Crystal, Case, Theory, Remark, Result
*SiF2CH3 decomposition to *CH3 + *SiF2 over the Si-terminated (021) facet of ZrSi2 (lattice constants c < a < b), -, optB88-vdW//rev-vdW-DF2, the same calculation in rev-vdW-DF2 missed its lab check, activation energy (E_a) relative to the adsorbed reactant state 1.68 eV
cyclo[C(CH2CH3)(SiI)CHCHCHCH]* → cyclo[C(CH2CH3)(Si)CHCHCHCH]* + I* on Co/Si-terminated CoSi2(110), -, optB88-vdW//rev-vdW-DF2, the same calculation in rev-vdW-DF2 missed its lab check, activation energy (E_a) relative to the adsorbed reactant state 0.52 eV
CH3CH2I* → C2H5* + I* on Ru(0001) with 2.9 trimethylenemethane units per nm² preadsorbed, "1.02 nm² cell, tmm: trimethylenemethane", r²SCAN+rVV10//rev-vdW-DF2, the same calculation in rev-vdW-DF2 missed its lab check on clean surfaces' barriers, "activation energy (E_a) relative to the adsorbed reactant state 0.70 eV; E_a,rev (from separately adsorbed products) 2.62 eV; transition-state energy relative to the gas-phase reactant 0.29 eV"
reaction Ni(tmeda)Cl* → Ni(tmeda)* + Cl* on Al-terminated Ni2Al3(10-11), tmeda: tetramethylethylenediamine, optB88-vdW//rev-vdW-DF2, the same calculation in rev-vdW-DF2 missed its lab check, activation energy (E_a) relative to the adsorbed reactant state 0.21 eV
reaction Ni(acac)2* → Ni(CH3C(O)CHC(CH2)O)(acac)* + H* on Ni/Si-terminated NiSi(111) precovered with 3.9 CH3 per nm², "1.54 nm² cell, acac: acetylacetonate", optB88-vdW//rev-vdW-DF2, the same calculation in rev-vdW-DF2 missed its lab check on clean surfaces' barriers, activation energy (E_a) relative to the adsorbed reactant state 1.17 eV
reaction Al(CH3CH(CH2)CH3)(hfac)* → Al(CH3CH(CH2)CH3)* + hfac* on Al/Cu-terminated θ-CuAl2(101), hfac: hexafluoroacetylacetonate, r²SCAN+rVV10//rev-vdW-DF2, the same calculation in rev-vdW-DF2 missed its lab check; the saddle has no imaginary mode on a rigid slab, activation energy (E_a) relative to the adsorbed reactant state 1.40 eV
RhF6* dissociation to RhF5* + F* on CO/Rh(111) with 7.9 CO species/nm², supercell area of 1.01 nm², RPBE//rev-vdW-DF2, -, activation energy (E_a) relative to the adsorbed reactant state 0.78 eV
dissociation of adsorbed IrCl(CO)3 into adsorbed Ir(CO)3 and Cl on Al/Ir-terminated IrAl(110) with 7.8 preadsorbed H atoms per nm², supercell area of 1.02 nm², r²SCAN+rVV10//rev-vdW-DF2, the same calculation in rev-vdW-DF2 missed its lab check on clean surfaces' barriers; a bond is so stretched that an adsorbate may be little more than its pieces; an adsorbed state may be short-lived, activation energy (E_a) relative to the adsorbed reactant state 0.29 eV
the reaction CH2NH2* → CH2NH* + H* on Pt(111), -, r²SCAN+rVV10//rev-vdW-DF2, the same calculation in rev-vdW-DF2 missed its lab check, activation energy (E_a) relative to the adsorbed reactant state 1.33 eV
the reaction Al(N(CH3)2)(C2H5)2* → Al(N(CH3)2)(C2H5)* + C2H5* on Al-terminated D023-ZrAl3(110), -, optB88-vdW//rev-vdW-DF2, the same calculation in rev-vdW-DF2 missed its lab check, activation energy (E_a) relative to the adsorbed reactant state 0.21 eV; transition-state energy relative to the gas-phase reactant -1.92 eV
reaction Al(N(CH3)2)3* → Al(N(CH3)2)2* + N(CH3)2* on Al-terminated NiAl(100), -, optB88-vdW//rev-vdW-DF2, the same calculation in rev-vdW-DF2 missed its lab check, activation energy (E_a) relative to the adsorbed reactant state 0.66 eV; transition-state energy relative to the gas-phase reactant -2.86 eV
elementary step Al(CH3)F2* → Al(CH3)F* + F* at the Al/Ru-terminated (110) surface of RuAl, -, optB88-vdW//rev-vdW-DF2, the same calculation in rev-vdW-DF2 missed its lab check; the top lies below the separated reactants or products, activation energy (E_a) relative to the adsorbed reactant state 0.52 eV; transition-state energy relative to the gas-phase reactant -1.16 eV